Simulation summary

GGA-PBEsol predicts that In3GaP3Bi (Pmm2) has a bulk modulus B of 58 GPa.
GGA-PBEsol gives rhombohedral ZrTi2NbN4 (#160) a bulk modulus B of 297 GPa.
r²SCAN predicts that orthorhombic Lu2SSe2 (#71) has a bulk modulus B of 54 GPa.
GGA-PBEsol predicts that MoTaCN (P31m) has a bulk modulus B of 317 GPa.
GGA-PBEsol gives monoclinic Ba4Cu2AsP (#10) a bulk modulus B of 23 GPa.
HSE predicts that monoclinic Mo3Cu (#10) has a bulk modulus B of 244 GPa.
r²SCAN predicts that cubic BaSrPb (#216) has a bulk modulus B of 23 GPa.
GGA-PBEsol gives PbSiCSn (R3m) a bulk modulus B of 57 GPa.
PET-OMat-S (machine-learned potential) gives VB4 (Immm) a bulk modulus B of 250 GPa.
GGA-PBEsol predicts that orthorhombic NbNiIrPt (#47) has a bulk modulus B of 284 GPa.
GGA-PBEsol gives monoclinic InGaPoSe2 (#9) a bulk modulus B of 18 GPa.
SevenNet-l3i5 (machine-learned potential) predicts that Hf2Ti3Rh (R-3m) has a bulk modulus B of 128 GPa.
GGA-PBEsol gives cubic TaTiWMo (#216) a bulk modulus B of 223 GPa.
SevenNet-l3i5 (machine-learned potential) gives cubic Mg2LuAg (#216) a bulk modulus B of 52 GPa.
MACE-MPA-0 (machine-learned potential) predicts that triclinic CdLuAlSe3Te (#1) has a bulk modulus B of 24 GPa.
PET-OMAD-S (machine-learned potential) gives tetragonal SrMo2Si2C (#123) a bulk modulus B of 141 GPa.
MACE-MPA-0 (machine-learned potential) predicts that tetragonal MnFe2Co (#139) has a bulk modulus B of 107 GPa.
GGA-PBEsol predicts that triclinic Zr2TaNb5Se12 (#1) has a bulk modulus B of 54 GPa.
GGA-PBEsol predicts that orthorhombic Sr2GaGe (#38) has a bulk modulus B of 38 GPa.
GGA-PBEsol gives tetragonal Cd2Cu (#123) a bulk modulus B of 87 GPa.
GAM gives tetragonal HgZnSn2Sb4 (#82) a bulk modulus B of 31 GPa.
GGA-PBEsol gives tetragonal Ti2Au (#139) a bulk modulus B of 150 GPa.
PET-OMAD-S (machine-learned potential) gives tetragonal MgTaSb (#129) (remark: doubtful: the cell is unstable against strain in DFT) a bulk modulus B of 87 GPa.
GGA-PBEsol gives trigonal In2B4As3Sb3 (#156) a bulk modulus B of 81 GPa.
MACE-MPA-0 (machine-learned potential) gives cubic gallium niobate (#216) a bulk modulus B of 78 GPa.
r²SCAN predicts that monoclinic Ta9SnPb2 (#12) has a bulk modulus B of 181 GPa.
DFT-LDA gives ZrIrBi (F-43m) a bulk modulus B of 157 GPa.
GGA-PBEsol gives tetragonal K2RbNbO4 (#82) a bulk modulus B of 33 GPa.
PET-OMAD-S (machine-learned potential) gives cubic PtInSn (#216) a bulk modulus B of 97 GPa.
SevenNet-0 (machine-learned potential) predicts that trigonal CrTaAs2 (#164) (remark: doubtful: it relaxed to a cell whose proportions differ from the given one's by over 8%) has a bulk modulus B of 100 GPa.
PET-MAD-S 1.6 (machine-learned potential) predicts that tetragonal Ru2SiP (#123) has a bulk modulus B of 249 GPa.
GGA-PBEsol gives trigonal B3N2P (#156) a bulk modulus B of 253 GPa.